Computed values

Calculations on a bilayer with PtSSe on top of HfS2 with r2SCAN+rVV10 yield a binding energy of 14.4 meV/Å², a spacing of 3.39 Å and an interface dipole of -0.0628 eV.
Calculations on a bilayer with BiOCl on top of MoSi2N4 with r2SCAN+rVV10 yield a binding energy of 15.8 meV/Å², a spacing of 3.23 Å and an interface dipole of 0.0136 eV.
With r2SCAN+rVV10, we obtain for a bilayer with Mo0.25W0.75Se2 on top of WSTe a binding energy of 18.3 meV/Å², a spacing of 3.74 Å and an interface dipole of 0.111 eV.
With r2SCAN+rVV10, we obtain for a bilayer with Mo0.75W0.25S2 on top of InSe a binding energy of 14.4 meV/Å², a spacing of 3.46 Å and an interface dipole of -0.00493 eV.
With r2SCAN+rVV10, we obtain for MgPSe3 on BiOBr a binding energy of 11.1 meV/Å², a spacing of 3.52 Å and an interface dipole of 0.0306 eV.
With r2SCAN+rVV10, we obtain for a bilayer with GaS on top of WSeTe a binding energy of 14.8 meV/Å², a spacing of 3.74 Å and an interface dipole of 0.00425 eV.
With r2SCAN+rVV10, we obtain for a bilayer with BN on top of WS2 a binding energy of 17.8 meV/Å², a spacing of 3.40 Å and an interface dipole of -0.145 eV.
Calculations on a bilayer with WTe2 on top of PtTeSe with r2SCAN+rVV10 yield a binding energy of 16.9 meV/Å², a spacing of 3.58 Å and an interface dipole of -0.344 eV.
Calculations on Mo0.75W0.25Te2 on WS2 with r2SCAN+rVV10 yield a binding energy of 17.5 meV/Å², a spacing of 3.67 Å and an interface dipole of -0.0305 eV.
Calculations on a bilayer with SnSe2 on top of PbI2 with r2SCAN+rVV10 yield a binding energy of 10.1 meV/Å², a spacing of 3.58 Å and an interface dipole of 0.0778 eV.
Calculations on a bilayer with Bi2Te2S on top of BiTeCl with r2SCAN+rVV10 yield a binding energy of 10.6 meV/Å², a spacing of 3.45 Å and an interface dipole of -0.00453 eV.
With r2SCAN+rVV10, we obtain for a bilayer with SnS on top of GeSe a binding energy of 22.2 meV/Å², a spacing of 3.21 Å and an interface dipole of -0.0406 eV.